First-principles data

| crystal | space group | case | functional | remark | result |
|---|---|---|---|---|---|
| Ni₇PtSi₄ | #121 | - | PET-OMat-S (machine-learned potential) | - | polycrystalline shear modulus in the Voigt-Reuss-Hill approximation 48.00 GPa; Young's modulus (Voigt–Reuss–Hill average) 131.3 GPa; highest zone-center phonon frequency of the computed cell 431.2 cm^-1; VRH Poisson's ratio 0.368; longitudinal wave speed cL in a polycrystal 5.459 km s⁻¹; transverse elastic wave velocity in the polycrystal 2.496 km s⁻¹ |
| ZnSiO₃ | #72 | Te atom occupying a Si lattice site (Te_Si), 1 in every 8 substituted | TASK | - | calculated widest DOS gap near the Fermi level EF 4.956 eV; calculated energy gap between occupied and unoccupied states 4.956 eV |
| Na₃LiWO₅ | #2 | neutral W-on-Na antisite (W_Na) (site 2 of 3), calculated in a cell of 40 atoms | AK13 | - | calculated widest DOS gap near the Fermi level EF 1.804 eV; calculated energy gap between occupied and unoccupied states 1.232 eV |
| Ga₂Sn₂Bi(101) slab | #139 | 3.8 Å thick | DFT (LDA) | - | DOS within ~0.2 eV of EF 0.604 states/eV per atom |
| PdB₁₁Si₄ | #1 | intermediate pair | DFT (r2SCAN) | doubtful: the reference from which the result counts may be unsound | E(pair) − E(isolated defects) -2.558 eV |
| Ta3WS7Se | Cm | I substituting for S (site 6 of 7), 1 in 21 | r2SCAN+rVV10 | - | substitutional energy 0.52 eV |
| LiFeAl2O6 | C2/m | (010) surface, 12.6 Å film | DFT (r2SCAN) | not the ground state | electron affinity (EA) 5.43 eV |
| Sc₃ZrO₆ | #11 | N atom occupying an O lattice site (N_O) (site 2 of 6), 1 in every 24 substituted | r2SCAN+D3(BJ) | - | DOS within ~0.4 eV of EF 0.070 states/eV per atom |
| Co9PdB4P2 | P1 | close pair | DFT (r2SCAN) | - | DOS within ~0.4 eV of EF 0.554 states/eV per atom; near-EF spin polarization -36.08 %; total spin magnetic moment of the cell 19.82 Bohr magnetons; largest local magnetic moment (spin contribution) 1.308 Bohr magnetons; E(pair) − E(isolated defects) -0.638 eV |
| CaNi3Ag2 | Cmmm | - | DFT (r2SCAN) | - | a 5.076 Å; b 8.802 Å; unit-cell edge length c 4.296 Å; density 7.474 g/cc; average nearest-neighbour interatomic distance 2.625 Å; mean bond length at the Ag site for 6-fold coordination 2.600 Å |
| Ti₆In₂N(101̄0) slab | #164 | 20.4 Å thick | DFT (r2SCAN) | - | vacuum work function 4.22 eV |
| CaCu12 | C2/m | neutral Cu vacancy (site 1 of 3), 26-atom cell, Ca-rich | vdW-DF | doubtful: it includes the strain energy of another functional's geometry | E_f 0.58 eV |
| BaCo₂O₃ | #10 | - | HISS | - | volume per atom 14.6 Å^3/atom |
| In2PAs | Cm | neutral As-on-P antisite (site 1 of 2), 32-atom cell, from the pure elements | BLYP | doubtful: it includes the strain energy of another functional's geometry | E_f 0.17 eV |
| Hf₄Rh₃Zn(100) slab | #139 | 11.6 Å thick | DFT-PBEsol | doubtful: the cells may differ in a second way, such as a distortion that only some of them made, so their differences needn't come from the stated change | surface energy γ 1.71 J/m^2 |
| Ca₃Nb₃Ir₆AlZn₂ | #22 | - | MACE-MPA-0 (machine-learned potential) | - | bulk elastic modulus 105 GPa |
| Sr₂CuCrO₃S(100) slab | #129 | 7.7 Å thick | hybrid DFT (HSE06) | - | calculated bandgap 2.35 eV |
| Sc2AlSi2 | P4/mbm | - | hybrid DFT (HSE06) | - | DOS within ~0.4 eV of EF 0.284 states/eV per atom |
| Al4AsSb3 | I-42m | neutral As vacancy, 32-atom cell, from the pure elements | DFT-PBEsol | - | E_f 3.59 eV |
| Y₂PtTe | #166 | - | DFT (r2SCAN) | - | DOS within ~0.2 eV of EF 0.564 states/eV per atom; mean Fermi speed 3.428 10⁵ m/s |
| Ru₄Rh₃Ni(112̄0) slab | #187 | 4.0 Å thick | hybrid DFT (HSE06) | - | vacuum work function 4.42 eV |
| KNbO₃ | #6 | Ir atom occupying a Nb lattice site (Ir_Nb), 1 in every 6 substituted | DFT-PBEsol | - | total spin magnetic moment of the cell 2 Bohr magnetons; largest local magnetic moment (spin contribution) 0.824 Bohr magnetons |
| Hf₄ZrS₄Se₆ | - | Sb atom occupying a Se lattice site (Sb_Se) (site 4 of 6) in a sheet, 8.33% Sb substitution | DFT-PBEsol | doubtful | vacuum work function 5.35 eV |
| K₂NaScF₆(100) slab | #87 | 11.9 Å thick | optPBE-vdW | - | electron affinity (EA) 2.28 eV |